Computed values

According to r²SCAN, Zr3Si2 on InP(110) has an interfacial energy σ of 0.32 J/m². According to r²SCAN, the BAs(001)/MoNi$_{3}$ interface has an interfacial energy σ of 1.22 J/m². According to r²SCAN, CaSi on Si(111) has an interfacial energy σ of 0.70 J/m². According to r²SCAN, the GaSb(001)/RuZn$_{3}$ interface has an interfacial energy σ of 0.83 J/m². According to r²SCAN, the Si(111)/MoIr$_{3}$ interface has an interfacial energy σ of -0.35 J/m². At the r²SCAN level, the BeTe(001)/Sr interface shows an interfacial energy σ of -2.33 J/m². According to r²SCAN, the diamond(001)/Mo$_{3}$Ga interface has an interfacial energy σ of 4.30 J/m². At the r²SCAN level, HfSi2 on Si(111), with segregated P shows an interfacial energy σ of 0.96 J/m². At the r²SCAN level, the AlSb(001)/Sb interface shows an interfacial energy σ of 0.61 J/m². According to r²SCAN, the 3C-SiC(110)/ZrNi$_{2}$Si$_{2}$ interface has an interfacial energy σ of 2.62 J/m². According to r²SCAN, the BP(001)/Ta$_{2}$Ni interface has an interfacial energy σ of 1.18 J/m². According to r²SCAN, the ZnO(0001)/HfW$_{2}$ interface has an interfacial energy σ of -4.24 J/m².